First-principles data

Calculations on HgSe (No. 136) with r2SCAN yield a lattice constant a of 7.553 Å and a lattice constant c of 4.370 Å. With PET-OMat-S (machine-learned potential), we obtain for Ga10La2Pd (No. 139) a lowest optical phonon at the zone centre (negative if imaginary) of 36.57 cm⁻¹. With r²SCAN+SOC, we obtain for InTi (No. 51) (remark: doubtful) a mean Fermi velocity of 2.275 10⁵ m/s. With HSEsol, we obtain for NbS2Se2Ti (No. 12) a theoretical band gap of 0.00 eV.